DFT results

| formula | symmetry | system | theory | remark | result |
|---|---|---|---|---|---|
| Rh | Fm-3m | step along [1-10] on the (110) surface, unreconstructed, one layer high, from the vicinal (3 3 -1) surface with terraces 5.7 Å wide | GGA-PBEsol | such dipoles came out smaller than the few measured ones | step-edge dipole p_step per unit cell along the step (positive if the work function drops) -0.065 D |
| rocksalt magnesia | - | vacancy–scandium complex (V_O–Sc_Mg), charge 0, spin 1/2, about C2v symmetry, nucleus: O with 5 Mg at 2.03 to 2.14 Å and 1 Sc at 2.21 Å, 2.21 Å from the atom with the most spin, mean of 2 alike | HSE | - | site-projected net spin of p character (PAW sphere) 0.018 electrons |
| beta-gallia | C2/m, no. 12 | sulfur–magnesium complex (S_O–Mg_Ga), charge 0, spin 1/2, on the O site with 3 Ga at a mean 1.91 Å and the Ga site with 6 O at a mean 2.00 Å, about C1 symmetry, nucleus: Ga with 3 O at 1.81 to 1.83 Å and 1 S at 2.21 Å, 2.21 Å from the atom with the most spin | DD-PBE0 on HSE06 geometries | this charge is never the stable one; the isotropic part lacks core polarization | A_iso(⁶⁹Ga) -48.7 MHz; axial hyperfine coupling constant b of ⁶⁹Ga (with A∥ = a + 2b) -1.77 MHz |
| SiH2I2* scission to SiHI2* + H* over Ni-terminated δ-phase Ni2Si (100) (lattice axes b < a < c) carrying 2.9 preadsorbed CH2CHCH2 per nm² | - | cell cross-section 1.05 nm^2 | RPBE//rev-vdW-DF2 | the layer rearranges into a higher form than its reference, and a lower one may exist; the top lies below the separated reactants or products | reverse barrier height, E_b,rev, from products at infinite separation on the surface -0.06 eV; E_TS − E(gas-phase reactant) 0.04 eV; transition-state destabilization relative to the clean surface, both energies referenced to the gas (positive = less stable) 1.46 eV |